DFT results

compound & symmetry & case & functional & average volume per atom [Å³ per atom] \\
\hline
FeBi2 & #140 & - & PBEsol & 22.2 \\
Ag5Al & P4/mmm & -0.75% uniaxial strain along [100] & LDA & 15.8 \\